Computed values

We ran r2SCAN on LaScRhSi$_2$ (I$\bar{4}$m2) and found that its energy of formation is -0.96 eV per atom.
When CsNaZrTe3 (Cmcm) is calculated with r2SCAN+rVV10, the energy of formation is -1.15 eV per atom.
When MnCr$_2$TaO$_8$ (Cmmm) is calculated with r2SCAN+U, the energy of formation is -2.38 eV per atom.
We ran r2SCAN on Rb (Fddd) and found that its energy of formation is 0.06 eV per atom.
When Ta$_2$NiPd$_9$ (P4/mmm) is calculated with r2SCAN, the energy of formation is -0.35 eV per atom.
When VFe8 (I4/mmm) is calculated with r2SCAN, the energy of formation is -0.06 eV per atom.
We ran r2SCAN on Ba$_4$Pd$_3$Au (Pmm2) and found that its energy of formation is -0.64 eV per atom.
When C$_7$H$_8$O$_5$ (C2/c) is calculated with r2SCAN+rVV10, the energy of formation is -0.51 eV per atom.
When GdMg (P4/mmm) is calculated with r2SCAN, the energy of formation is -0.10 eV per atom.
When Y$_6$CoAs$_2$ (Imm2) is calculated with r2SCAN, the energy of formation is -0.75 eV per atom.
We ran r2SCAN on NaCuPO4 (P212121) and found that its energy of formation is -1.97 eV per atom.
We ran r2SCAN on YRh$_2$Ga$_5$ (Immm) and found that its energy of formation is -0.64 eV per atom.
We ran r2SCAN+U on MnSnO$_4$ (I$\bar{4}$m2) and found that its energy of formation is -1.76 eV per atom.
When AgP$_{15}$ (P$\bar{1}$) is calculated with r2SCAN+rVV10, the energy of formation is -0.01 eV per atom.
When Sc$_6$Ge$_2$PSe$_3$ (C2/m) is calculated with r2SCAN, the energy of formation is -1.57 eV per atom.
We ran r2SCAN on Ta$_3$Zn$_2$N (P4$_1$32) and found that its energy of formation is -0.62 eV per atom.